Simulation summary

Compound & System & Method & Smallest distance between an zinc atom and any copper atom [Å] & net atomic charge of the Zn solute from Bader analysis [e] & Normal expansion relative to the clean grain boundary [Å] \\
\hline
Zn solute at the fcc Cu Σ7 (321)[-111] STGB & substitutional (Cu replaced), solute loading 4.18 atoms per nm² & r²SCAN & 2.50 & 0.32 & 0.07 \\